Simulation summary

| formula | symmetry | case | method | remark | result | observed |
|---|---|---|---|---|---|---|
| trigonal Pt2 S2 Se4 Ta1 | P3m1 | - | SCAN | - | mean density of states in a window of roughly ±0.2 eV centred on EF 0.264 states/eV per atom | - |
| ZrTiTe4 | P2/m | -2.4% biaxial strain in the (100) plane | r2SCAN+D3(BJ) | doubtful: the average over energy may be far from the value at the Fermi level itself, and can even change the other way | mean density of states in a window of roughly ±0.2 eV centred on EF 0.309 states/eV per atom | - |
| Pt3Co3Ni4 | P3m1 | - | GGA-PBEsol | - | mean density of states in a window of roughly ±0.2 eV centred on EF 1.411 states/eV per atom; degree of spin polarisation around EF -71.11 %; highest spin magnetic moment among all atomic sites 1.802 Bohr magnetons | - |
| monoclinic ordered In0.5Al0.5S | C2/m | - | rev-vdW-DF2 | - | mean density of states in a window of roughly ±0.2 eV centred on EF 0.074 states/eV per atom; relative energy E_rel (reference: I4/mcm structure) 59.98 meV per atom | - |
| orthorhombic Nb1 Ni5 Ru1 W1 | Pmm2 | - | r²SCAN | - | mean density of states in a window of roughly ±0.2 eV centred on EF 1.202 states/eV per atom | - |
| monoclinic Mn2 Nb1 Te6 | C2/m | - | r2SCAN+rVV10 | - | mean density of states in a window of roughly ±0.2 eV centred on EF 0.555 states/eV per atom; degree of spin polarisation around EF 3.57 %; highest spin magnetic moment among all atomic sites 3.321 Bohr magnetons | - |
| TiIr | P4/mmm | +1.6% uniaxial strain along [110], other dimensions held | r2SCAN+rVV10 | - | mean density of states in a window of roughly ±0.2 eV centred on EF 0.886 states/eV per atom; ⟨vF⟩ 4.377 10⁵ m/s; strain energy 3.864 meV per atom; applied uniaxial stress (σ > 0 for tension) 5.221 GPa | - |
| TiAl3-type VPt3 | - | under uniaxial strain of -3% in the [001] direction | TM | - | mean density of states in a window of roughly ±0.2 eV centred on EF 0.930 states/eV per atom; ⟨vF⟩ 2.999 10⁵ m/s; degree of spin polarisation around EF 34.12 %; highest spin magnetic moment among all atomic sites 0.585 Bohr magnetons | unstrained VPt3 (phase not stated): ordered moment 1 μB (for V, 1.7 K, atomically ordered) |